Simulation summary

With r²SCAN+rVV10 shifted to the HSE06 gap, we obtain for Cl6 Cs2 La1 Rb1 in C2/m a lowest photon energy with direct absorption coefficient α_dir ≥ 1 μm⁻¹ of 6.69 eV, a theoretical absorption onset relative to the band gap of 0.20 eV, a lowest photon energy with direct absorption coefficient α_dir ≥ 10 μm⁻¹ of 6.75 eV, an absorption coefficient at 589 nm from direct transitions of 0.00 per μm and an ideal solar conversion efficiency of a 0.5 micron thick PV cell without phonon-assisted absorption of 0.0 %. With DFT (r2SCAN), we obtain for Au1 In2 Pd6 in C2/m a DOS at EF of 0.39 per eV per atom. With DFT (r2SCAN), we obtain for Co2 Nb1 Ru1 in P4/mmm a ρλ along the worst axis of 12.6 ×10⁻¹⁶ Ω m². With DFT (r2SCAN), we obtain for ordered Li₂Sn₀.₅Si₀.₅O₃ in C2 an oxygen 2p occupation number per atom of 5.2 and a normalized first moment of the occupied O 2p projected density of states about the VBM of -2.17 eV.